Computed values

1. AlAg3Ca4 (space group Pmm2): r2SCAN nearest-neighbour Ag–Al distance 2.73 angstrom, shortest Ag–Ag distance 2.84 angstrom, nearest-neighbour Ca–Ag distance 3.13 angstrom, nearest-neighbour Ca–Al distance 3.18 angstrom